First-principles data

r2SCAN+rVV10 predicts that C2H6 adsorbed on α-cristobalite SiO2(101) with 4.9 Si-CH3 per nm² (coverage 0.61 per nm², intact) has a surface deformation energy of 0.01 eV, an energy cost of distorting the adsorbate from its free geometry to its adsorbed geometry of 0.00 eV, an interaction energy (E_int) of the distorted fragments, adsorbate and surface of -0.20 eV and a nonlocal dispersion contribution to the adsorption energy of -0.15 eV.